fluorinated (-111)-oriented surface of monoclinic-phase HfO<sub>2</sub> with fluorine at 18.3 atoms per square nanometre, one impact of a neutral 25 eV He atom, target at 0 K, bombarded at normal incidence, line of incidence 1.14 Å from F (1.0 Å above the surface) and 1.30 Å from Hf (0.5 Å deep), depth zero at the highest host atom, negative on the vacuum side by r2SCAN molecular dynamics (remark: the total energy wasn't well conserved; one trajectory, not a mean) → potential energy change at 12.3 fs 4.57 eV, potential energy change at 14.4 fs 4.54 eV, potential energy change at 34.6 fs 16.81 eV, potential energy change at 43.3 fs 9.79 eV, potential energy change at 107.4 fs 11.55 eV, potential energy change at 182.8 fs 9.51 eV